Simulation summary

amorphous SiO2 with a methylated surface, used as a model of SiOCH, having 2.8 Si-CH3 and 1.4 OH per square nanometer, bis(cyclopentadienyl)ruthenium adsorbed on a full inhibitor layer of (dimethylamino)trimethylsilane (bound by SiMe3(NMe2) + H* → SiC3H9* + C2H7N; 0.7 per nm²), in-plane cell area 1.45 nm², pressure of the gas 10 Pa | transition-state theory on ωB97M-V//r2SCAN+rVV10 (remark: not checked against measurements; one patch of a glass that a learned potential made; the slab may have a lower form; with estimated vibrations) | log10 of the fractional coverage of physisorbed or chemisorbed intact molecules in equilibrium with the gas at 250 °C, not counting reactions: -6.6
amorphous Al2O3 with 7.2×10¹⁴ OH/cm², trimethylaluminium adsorbed on a full inhibitor layer of acetic acid (bound by AcOH + OH* → C2H3O2* + H2O; 5.4 per nm²), less one molecule per cell,, in-plane cell area 1.11 nm², pressure of the gas 10 Pa | transition-state theory on rev-vdW-DF2//r2SCAN+rVV10 (remark: not checked against measurements; one patch of a glass that a learned potential made; the reference layer relaxed to a lower form; the slab has a lower form; with estimated vibrations) | log10 of the fractional coverage of physisorbed or chemisorbed intact molecules in equilibrium with the gas at 250 °C, not counting reactions: -3.2
amorphous MoO3 with 4.1 OH per nm² (a model of molybdenum's native oxide), MoO2Cl2 adsorbed on a full inhibitor layer of 3-hexyne (bound by hexyne + H* → C6H11*; 2.7 per nm²), less one molecule per cell,, 1.46 nm² cell, gas at 10 Pa | transition-state theory on rev-vdW-DF2//r2SCAN+rVV10 (remark: not checked against measurements; one patch of a glass that a learned potential made; with estimated vibrations) | log10 of the fractional coverage of physisorbed or chemisorbed intact molecules in equilibrium with the gas at 400 °C, not counting reactions: -10.0
bare Cu(111) slab, bis(ethylcyclopentadienyl)ruthenium adsorbed on a full inhibitor layer of butylphosphonic acid (bound by BuPO3H2 → PC4H10O3* + ½ H2; 5.4 per nm²), less one molecule per cell,, in-plane cell area 1.48 nm², pressure of the gas 10 Pa | transition-state theory on optB88-vdW//r2SCAN+rVV10 (remark: not checked against measurements; the reference layer relaxed to a lower form; with estimated vibrations) | log10 of the fractional coverage of physisorbed or chemisorbed intact molecules in equilibrium with the gas at 250 °C, not counting reactions: -8.5
bare Ru(0001), bis(ethylcyclopentadienyl)ruthenium adsorbed on a full inhibitor layer of chlorotrimethylsilane (bound by SiMe3Cl → SiC3H8Cl* + ½ H2; 1.9 per nm²), 1.57 nm² cell, gas at 10 Pa | transition-state theory on optB88-vdW//r2SCAN+rVV10 (remark: not checked against measurements; with estimated vibrations) | log10 of the fractional coverage of physisorbed or chemisorbed intact molecules in equilibrium with the gas at 250 °C, not counting reactions: -1.1
amorphous HfO2 with 6.7×10¹⁴ OH/cm², butanal adsorbed, in-plane cell area 1.19 nm², pressure of the gas 10 Pa | transition-state theory on r2SCAN+rVV10 (remark: not checked against measurements; one patch of a glass that a learned potential made) | log10 of the fractional coverage of physisorbed or chemisorbed intact molecules in equilibrium with the gas at 250 °C, not counting reactions: -2.7
bare Co(0001) slab, tetrakis(dimethylamido)hafnium adsorbed on a full inhibitor layer of butanethiol (bound by BuSH → C4H9S* + ½ H2; 6.1 per nm²), in-plane cell area 1.47 nm², pressure of the gas 10 Pa | transition-state theory on rev-vdW-DF2//r2SCAN+rVV10 (remark: not checked against measurements; with estimated vibrations) | log10 of the fractional coverage of physisorbed or chemisorbed intact molecules in equilibrium with the gas at 250 °C, not counting reactions: -12.0
bare W(110) slab, (cyclopentadienyl)tris(dimethylamido)hafnium adsorbed on a full inhibitor layer of methanethiol (bound by MeSH → CH3S* + ½ H2; 8.1 per nm²), in-plane cell area 1.48 nm², pressure of the gas 10 Pa | transition-state theory on optB88-vdW//r2SCAN+rVV10 (remark: not checked against measurements; with estimated vibrations) | log10 of the fractional coverage of physisorbed or chemisorbed intact molecules in equilibrium with the gas at 250 °C, not counting reactions: -7.4